Simulation summary

According to r²SCAN+rVV10, orpiment (arsenic(III) sulfide) has a modulus of rigidity (G) of 14 GPa and an elastic modulus (E) of 34 GPa. In the lab, As2S3 (amorphous) shows a Young's modulus of 15.7 GPa. In the lab, As2S3 (amorphous, glass) shows a shear modulus of 6.48 GPa.
According to r2SCAN, hexagonal Zr₂TcAl₃ [P6₃/mmc, No. 194] has a calculated electronic band gap of 0.0 eV.
According to r2SCAN, orthorhombic Mo₂RuB₂ [Pnnm, No. 58] has a V/N of 11 A^3/atom.
According to LDA, the (110) surface of orthorhombic trinickel boride (Ni₃B) [Pnma, No. 62] (without spin polarization) has a vacuum work function of 5.5 eV.
According to r²SCAN, from the Fermi surface, cubic TaMnIr₂ [Fm3̄m, No. 225] has a ⟨ħω_p⟩ of 4.74 eV.
At the r2SCAN level, orthorhombic FeCo₂Al₈ [Immm, No. 71] shows a magnetic moment per atom of 0.0 Bohr magnetons per atom.
According to HSE06, orthorhombic CaMg₂₈ZnCr₂O₃₂ [Fmmm, No. 69] (remark: the magnetic order is undecided) has a largest local moment of 3.07 μ_B, a μ_0M of 0.00 T and an energy by which FM order is favored over the best competing order of -12 meV per magnetic atom.
According to r²SCAN+U, monoclinic nickel(II) arsenate (Ni₃(AsO₄)₂) [P2₁/c, No. 14] (remark: the magnetic order is undecided) has a magnetic moment per atom of 0.2 Bohr magnetons per atom.
At the r2SCAN level, hexagonal antiperovskite Ba₃SbN shows a V/N of 33 A^3/atom.
According to r²SCAN+rVV10, the rhombohedral Rb₂Sr(SeO₃)₂ (0001) surface [R3̄m, No. 166] (against: water) has a semilocal IP of 5.31 eV and a semilocal electron affinity χ = E_vac − E_C of 1.05 eV.
According to r2SCAN, Ca2PtIrO6 [C2/m] (remark: the crystal is unstable) has an O₂ release energy of 2.10 eV per molecule.
According to r2SCAN, the cubic Mn₅Co₃ (100) surface [Im3̄m, No. 229] has a surface energy per unit area of 2.2 J/m2.
At the r2SCAN level, triclinic Ti₁₆Ge₈Si₂₄C [P1, No. 1] (without spin polarization) shows a ΔH_f of -0.4 eV/atom.
According to r2SCAN, tetragonal Y₂Mn₃RuGe₄ [P4̄m2, No. 115] has a magnetic moment per atom of 0.3 Bohr magnetons per atom.
At the r²SCAN+rVV10 level, the orthorhombic ScRhGe (201) surface [Pnma, No. 62] shows a surface energy per unit area of 1.9 J/m2.
According to r2SCAN, cubic Fe₂CoSn [F4̄3m, No. 216] has a modulus of rigidity (G) of 60 GPa and an elastic modulus (E) of 159 GPa.